Computed values

[r²SCAN] Ca1 Mg1 O2 (Pmmn): calculated energy band gap = 5.04 eV
[HISS] Bi4 Cd1 Ga4 Te1 (R3m): calculated energy band gap = 0.00 eV
[GGA-PBEsol] Li1 S2 Y1 (P2/m): calculated energy band gap = 2.08 eV
[SCAN0] Ba1 Bi1 Na1 (F-43m): calculated energy band gap = 1.97 eV
[r²SCAN] Cu3 Li5 (P4/mmm): calculated energy band gap = 0.00 eV
[HSEsol] B1 Pt6 Y2 (Fm-3m), in the unit cell of Y₂Ni₆B: calculated energy band gap = 0.00 eV
[DD-RSH-CAM] ordered KSe₀.₂₅S₀.₇₅ (P3m1): calculated energy band gap = 3.91 eV
[LDA] chalcopyrite magnesium silicon diphosphide: calculated energy band gap = 1.21 eV; vs experiment: band gap 2.03 eV (chalcopyrite, 298 K, pseudodirect, E perpendicular to c, photoconductivity)
[GGA-PBEsol] Cs4 H4 S1 Se3 (Cm): calculated energy band gap = 2.71 eV
[HISS+SOC] Ag2LiAsTe4 (I-4): calculated energy band gap = 0.70 eV
[HSE] TaWRu (Amm2): calculated energy band gap = 0.00 eV
[HSEsol+SOC] LaWN2 (P4/mmm): calculated energy band gap = 0.00 eV